Formula & Space group & System & Method & Remark & Result \\
\hline
layered perovskite Ta$_2$SrK$_2$O$_7$ & - & - & HLE17 & doubtful & hole mass (harmonic mean over directions) 2.510 m_e \\
tantalum tin platinum selenide TaSn$_2$Pt$_2$Se$_{10}$ & P$\bar{3}$m1, no. 164 & [1$\bar{1}$00] axis strained by +1.6%, remaining dimensions unchanged & SCAN+rVV10 & - & density of states within about 0.4 eV of the Fermi level 0.201 states/eV per atom \\
zinc tin chloride ZnSnCl$_6$ & R$\bar{3}$, no. 148 & (0001) in-plane biaxial strain of +1.5% & hybrid DFT (HSE06) & - & lattice constant a 6.321 Å; lattice constant c 16.70 Å; density 3.421 g/cm³; mean distance to the nearest neighbour 2.461 Å; shortest distance from Sn to its first shell of neighbours 2.457 Å; longest distance from Sn to its first shell of neighbours 2.457 Å \\
indium sulfide InS & Pnnm, no. 58 & [010], [100] shear strain component = +2.25% & hybrid DFT (HSE06) & - & onset of strong absorption (10 per μm) 2.623 eV; reflectance at 589 nm 26.27 %; refractive index at 589 nm 3.103; extinction coefficient at 589 nm 0.000; refractive index at 193 nm 1.861; extinction coefficient at 193 nm 2.028 \\
Mo-W-Al compound Mo$_5$W$_4$Al & P4/mmm, no. 123 & - & rMS-RPBEl & - & volume 15.6 Å³/atom \\
SrGe2Te3 & P-3m1 & - & hybrid DFT (HSE06) & - & bulk modulus 45 GPa \\
Pb4MgS2Se3 & R-3m & - & hybrid DFT (HSE06) & - & computed smallest direct gap 0.920 eV \\
La-Cu compound La$_3$Cu & Pnma, no. 62 & (001) plane strained biaxially by +1.5%, remaining dimensions unchanged & PET-MAD-S 1.6 (machine-learned potential) & - & energy relative to the unstrained cell 2.397 meV/atom; mean in-plane stress, positive in tension 0.861 GPa \\
Zr3Pd4Sb2As2 & I-42m & - & DFT (r2SCAN) & - & computed smallest direct gap 1.110 eV \\
Y-Au-Ag compound Y$_3$Au$_2$Ag$_3$ & P$\bar{6}$2m, no. 189 & +1% axial strain in the [11$\bar{2}$0] direction & DFT-PBEsol & - & volume 21.9 Å³/atom \\
Nb3InO9 & P6mm & - & optB88-vdW & doubtful: it includes the strain energy of another functional's geometry & formation energy -2.38 eV/atom \\
NiOF3 & C2/m & -1.6% uniaxial strain along [010] & PBEsol+DMFT & - & largest lasting moment of a d shell in the paramagnet 1.862 μB; largest instantaneous moment of a d shell 1.897 μB \\
Ti4In2Sn5Ge & Cm & - & hybrid DFT (HSE06) & - & computed band gap 0.00 eV \\
C$_6$H$_{20}$Cl$_2$N$_2$O$_{10}$ & C2/c, no. 15 & - & PBEsol+D3(BJ) & - & computed smallest direct gap 5.549 eV \\
Cu-Co-Al compound Cu$_4$CoAl$_5$ & P4/mmm, no. 123 & - & DFT-PBEsol & - & formation energy -0.28 eV/atom \\
SrZrTeO6 & P312 & - & SCAN & doubtful: it includes the strain energy of another functional's geometry & formation energy -2.61 eV/atom \\
calcium zinc antimonide Ca$_2$ZnSb$_2$ & C2/m, no. 12 & - & SevenNet-l3i5 (machine-learned potential) & - & bulk modulus 36 GPa \\
Pd-Ni-Sn compound PdNi$_3$Sn$_3$ & Cm, no. 8 & - & HISS & - & computed band gap 0.00 eV \\
Co-Ag-Cu compound CoAgCu$_3$ & R3m, no. 160 & - & DFT (r2SCAN) & - & lattice constant a 2.616 Å; lattice constant c 32.18 Å; density 9.339 g/cm³; mean distance to the nearest neighbour 2.544 Å; shortest distance from Co to its first shell of neighbours 2.529 Å; longest distance from Co to its first shell of neighbours 2.616 Å \\
MgSr$_2$O$_2$I$_2$ & C2/m, no. 12 & (001) in-plane biaxial strain of +1% & DFT-PBEsol & - & computed band gap 3.35 eV \\
Mg2CuAlS4 & I-42m & - & DFT (r2SCAN) & - & computed smallest direct gap 2.627 eV \\
Ni-Ag-Al compound Ni$_2$AgAl$_5$ & Imm2, no. 44 & - & EAM (force field) & doubtful: it relaxed to a cell whose proportions differ from the given one's by over 8% & lowest optical phonon at the zone centre (negative if imaginary) 98.72 cm⁻¹ \\
iron aluminum indium silicide Fe$_3$AlInSi$_3$ & P$\bar{1}$, no. 2 & (001) in-plane biaxial strain of +2% & hybrid DFT (HSE06) & - & lattice constant a 4.658 Å; lattice constant b 6.541 Å; lattice constant c 7.584 Å; density 6.314 g/cm³; mean distance to the nearest neighbour 2.312 Å; shortest distance from Fe to its first shell of neighbours 2.227 Å \\
lithium iron tin oxide LiFeSn$_2$O$_6$ & R3, no. 146 & ++− spin pattern & DFT-PBEsol & - & net magnetic moment 0.17 μB/atom \\